First-principles data

compound & system & theory & remark & shortest adsorbate-to-substrate Al–Co bond distance [angstrom] & shortest Al(adsorbate)–Al(surface) bond length [angstrom] & shortest adsorbate-to-substrate Cl–Al bond distance [angstrom] & shortest adsorbate-to-substrate Cl–Co bond distance [angstrom] & largest Al-Cl bond length inside the adsorbate [angstrom] \\
\hline
AlCl₃ adsorbed on (110)-oriented, Al/Co-terminated CoAl after prior adsorption of 6.6 CO per nm² & A = 0.91 nm² & rev-vdW-DF2 & the layer rearranges into a higher form than its reference, and a lower one may exist & 2.32 & 3.08 & 2.63 & 2.46 & 2.28 \\